Simulation summary

Crystal & Symmetry & Method & Isolated monolayer bandgap (HSE06) [eV] \\
\hline
HfSeS & P3m1, no. 156 & the single-layer tool (HSE06, on r2SCAN+D4's structure) & 1.60 \\
Bi$_4$Se$_3$S$_3$ & Pmc2$_1$, no. 26 & the single-layer tool (HSE06, on r2SCAN+D4's structure) & 1.86 \\
ZrTeS & P3m1, no. 156 & the single-layer tool (HSE06, on r2SCAN+rVV10's structure) & 0.43 \\